Simulation summary

compound  symmetry  case  functional  remark  result  expt.
HfPt2  I4/mmm  -  DFT-r2SCAN  -  density 18.40 g/cm³; energy above competing phases 63 meV/atom; states at Fermi level 0.49 per eV per atom  -
orthorhombic SnLuSbO6  Pna21  -  DFT-r2SCAN  -  volume 12.1 Å³ per atom  -
monazite NdPO4  -  -  DFT-r2SCAN  4f levels left out  theoretical band gap 6.35 eV  -
tetragonal Cu2As(001) surface  P4/nmm  -  DFT-PBE  -  surface energy 0.58 J/m²  -
zinc-blende BeSe  F-43m  -  DFT-r2SCAN  -  formation energy -0.94 eV per atom  -
AgCuHgI4  I-4  -  DFT-r2SCAN  -  magnetic moment 0.00 μB per atom  -
F–Si3Ge2–H carrying 0.06 excess electrons per nm²  -  -  Ours   (LDA, rigid bands)  -  Stark shift of the gap -149 meV  -
Ba2MoO5  Pnma  -  DFT-r2SCAN  -  theoretical band gap 2.49 eV  -
rhombohedral Lu2Gd2Ba3O9  R3  -  DFT-r2SCAN  -  volume 16.9 Å³ per atom  -
cubic Ba3NPo(110) surface  Pm-3m  -  r2SCAN+rVV10  -  work function 2.49 eV  -
Σ7(21-30) zirconium bicrystal with two Pt impurity atoms at the interface  -  -  VASP (PBEsol)  -  boundary energy -0.508 J/m²; segregation energy -1.39 eV per solute; boundary expansion 0.582 Å  -
TlPb2Cl7  P21/m  -  r2SCAN+rVV10  -  density 5.21 g/cm³; energy above competing phases 40 meV/atom; cohesive energy 2.99 eV/atom  -
Li2Ba3HfSi3  Pmmn  (001) surface  r2SCAN+rVV10  -  work function 1.75 eV  -
B2 HfIr  Pm-3m  -  DFT-PBE  -  magnetic moment 0.00 μB per atom  -
monoclinic NbNaB2O6  P21  -  DFT-r2SCAN  -  energy above competing phases 30 meV/atom  -
monoclinic MnCoBa2O6  C2/m  -  r2SCAN+U  -  magnetic moment 0.00 μB per atom  -
LiCrGeO4  Pmc21  -  r2SCAN+U  -  density 4.92 g/cm³  LiCrGeO4 (spinel, Fd-3m): density 4.72 g/cm³ (X-ray density)
tetragonal Rh3HfCsP2  P4/nmm  -  the learned potential PET-MAD, at its own relaxed structure and not DFT's  -  volume in a learned potential, at its own relaxed structure 21.59 Å³ per atom; formation energy in a learned potential, at its own relaxed structures -0.808 eV per atom; energy above rivals in a learned potential, at its own relaxed structures 136 meV per atom  -
tetragonal ThTe2  P4/nmm  without spin polarization  r2SCAN+rVV10  -  volume 32.3 Å³ per atom  -
ZnTe containing 10^18.3 Li atoms/cm³, grown at 1000 °C and anion richness 1 (0 = anion-poor, 1 = anion-rich)  -  -  Ours   (r2SCAN)  -  log10 of the holes per cm³ 19.48; log10 of the compensating charge per cm³ 15; log10 of the solubility per cm³ 20.75; supersaturation -0.854 eV  -
rhombohedral Er4Li2H4S5  R-3m  -  DFT-PBEsol  -  mean surface energy of the equilibrium shape 0.59 J/m²; share of the equilibrium shape on its main form of face 57 %; flatness of the equilibrium shape 2.38; elongation of the equilibrium shape 1; sphericity of the equilibrium shape 0.76; formation energy of a 5 nm particle -1.494 eV per atom  -
hexagonal ZnSrOSe  P63mc  -  a learned potential, on slabs that it relaxed and DFT didn't  -  mean surface energy of the equilibrium shape, from slabs that a learned potential relaxed and DFT didn't 0.79 J/m²; share of the equilibrium shape on its main form of face, from slabs that a learned potential relaxed and DFT didn't 60 %; flatness of the equilibrium shape, from slabs that a learned potential relaxed and DFT didn't 1; elongation of the equilibrium shape, from slabs that a learned potential relaxed and DFT didn't 2.5; sphericity of the equilibrium shape, from slabs that a learned potential relaxed and DFT didn't 0.85  -
monoclinic CrCa19S20  P21  -  DFT-r2SCAN  -  volume 22.8 Å³ per atom  -
rhombohedral ZrNBr  R-3m  -  HSE06+D3  -  formation energy -1.86 eV per atom  -
K3RhF6  P21/c  -  DFT-r2SCAN  -  formation energy -2.63 eV per atom  -
HgZn3S4  I-42m  -  DFT-HSE06  -  theoretical band gap 2.42 eV  -
rhombohedral Ce2BaNa2As4  R-3m  -  r2SCAN+rVV10  -  formation energy -1.19 eV per atom  -
Si–Si dimer with HO on the left atom and F on the right  -  -  DFT-PBE  -  ionisation energy 5.17 eV  -
cubic HfRb2TeO6  Fm-3m  -  DFT-HSE06  -  theoretical band gap 3.98 eV  -
tetragonal BeMgTe2  I-42d  Sb substituting for Te (Sb_Te)  r2SCAN+rVV10, against HSE06's band edges  -  defect's donor level, below the conduction-band bottom 2.58 eV; dopant's acceptor level above the valence-band top 0.98 eV; defect's deepest level, from the nearer band edge 0.98 eV  -
PdPtGe  Pnma  (111) surface  DFT-r2SCAN  -  surface energy 1.15 J/m²  -
CN/Ge2/H at an electron density of 1.5×10¹³ cm⁻²  -  -  Quantum ESPRESSO (PBE, charged gate)  -  Stark shift of the gap 14 meV  -